DFT results

According to DFT (r2SCAN), Cs15Au16 (Pmm2) has a centre of the filled Au d states of -3.20 eV.